Y<sub>2</sub>Os (space group I4/mcm) was studied in DFT-PBE, where its theoretical density equals 8.29 g cm⁻³, its energy above the convex hull of competing phases equals 44 meV atom⁻¹, its cohesive energy equals 5.80 eV/atom and its N(E<sub>F</sub>) equals 0.73 per eV per atom.
Within DFT-r2SCAN, cesium zinc trifluoride (CsZnF<sub>3</sub>) (space group P6<sub>3</sub>/mmc) is found to have a volume of 17.9 A^3/atom.